Simulation summary

Within r2SCAN+rVV10, MnRbH3 (R-3m, no. 166) is found to have a volume of 13.9 Å³ per atom.
Within r2SCAN+rVV10, rhombohedral Bi2Te3 is found to have a density of 7.59 g/cm³, an energy above competing phases of -64 meV/atom and a cohesive energy of 2.79 eV/atom. Experimentally, Bi2Te3 (R-3m) has a density of 7.73 g/cm³ (tetradymite) and a cohesive energy of 2.34 eV per atom (heats of formation).
Within DFT (r2SCAN), Mn3CdS4 (Cmmm, no. 65) is found to have a largest atomic moment of 4.36 μB, a magnetisation of 0.00 T and a lead of parallel spins over the best other order of -66 meV per magnetic atom.
TiNiS3 (C2/m, no. 12) (double counting: fixed, kelvin: 600) was studied in PBEsol+DMFT at 600 K with a fixed double counting, paramagnetic, where its paramagnet's gap by DMFT equals 0.0 eV, its mass enhancement by DMFT equals 1.8, its electronic heat capacity coefficient γ by DMFT, per formula unit equals 11.0 mJ/(mol K²), its paramagnet's largest lasting local moment along one axis by DMFT equals 0.5 μB and its largest instantaneous local moment along one axis by DMFT equals 1.45 μB.
Within r2SCAN+rVV10, MgMn3Te4 (Pmma) is found to have an energy of formation of -0.66 eV per atom.
TaMg2LaO6 (P2_1, no. 4) was studied in DFT (r2SCAN), where its net moment equals 0.00 μB per atom.
CuZr2 (I4/mcm, no. 140) was studied in DFT (PBE), where its net moment equals 0.00 μB per atom.
Cu8AsP7O28 (P1, no. 1) was studied in DFT (r2SCAN) (remark: the magnetic order is undecided), where its net moment equals 0.00 μB per atom.
Al3Li (P6_3/mmc, no. 194) was studied in DFT (r2SCAN), where its density equals 2.28 g/cm³, its energy above competing phases equals 39 meV/atom, its cohesive energy equals 3.15 eV/atom and its states at Fermi level equals 0.32 per eV per atom.
CoCsF3 (R-3m, no. 166) was studied in a test of r2SCAN+U's magnetic order (no splitting calculated), where its mean altermagnetic splitting in HSE06 equals 0.000 eV.
Within DFT (r2SCAN), MnCaSi (I4/mmm, no. 139) is found to have an energy of formation of -0.49 eV per atom.
Within r2SCAN+U, Pd2NiK3F9 (P-3m1, no. 164) is found to have a density of 4.25 g/cm³.